Simulation summary

rev-vdW-DF2 predicts that the band of the bend of OH bonded to Si and Sn (one mode per cell) at the reacting site after the step Sn-O-H* + HfCl4 → Sn-O-HfCl3* + HCl (earlier: SnCl4 binds at O-H and loses Cl as HCl, then H2O replaces the grafted group's Cl with OH, releasing HCl (three times)) on α-cristobalite SiO2(101) with 4.9 single silanols per nm² (1.6 nm² cell) (remark: such values missed their lab check in r2SCAN+rVV10; the product may have lower forms) has a harmonic normal-mode frequency of 1115 cm⁻¹.